Calculated properties

Compound & Space group & Case & Method & Remark & ∂E$_m$/∂ε$_{biax}$ in the (001) plane, tensile strain positive [meV/%] & (∂E$_m$/∂ε)_min over orientations, uniaxial stress along [100], tension positive [meV/%] & max. dE_m/dε over orientations (uniaxial stress ∥ [100], tensile ε > 0) [meV/%] \\
\hline
wurtzite BeO & P63mc & Ag migration by the interstitial mechanism, path: the lowest for long-range travel within one plane, charge 0 & HSE06 & a rival form or path lies close; the supercell may bias an open shell's anisotropy; not checked against measurements & -103 & -86 & 22 \\